Computed values

NiV3O8 [P1] / r2SCAN+U / rms vibrational amplitude of nickel along a single axis at T = 298 K: 0.067 Å / rms vibrational amplitude of vanadium along a single axis at T = 298 K: 0.066 Å / rms vibrational amplitude of oxygen along a single axis at T = 298 K: 0.083 Å
CrO<sub>6</sub>PbTe [C2] / r2SCAN+SOC / Cr orbital magnetic moment (spin quantization axis along [0.46 0.19 1]): -0.033 μ_B / Cr orbital magnetic moment (spin quantization axis along [−0.21 1 −0.43]): -0.032 μ_B